According to PBEsol, the neutral zirconium vacancy in tetragonal hafnium zirconate in P-4m2 (24 atoms per supercell) has a net spin moment of the cell of 4 μB. According to PET-OMat-S+D3(BJ) (machine-learned potential), monoclinic Sn2GeSi2CN8 in Pm has a highest zone-centre vibration of the computed cell of 1210 cm⁻¹.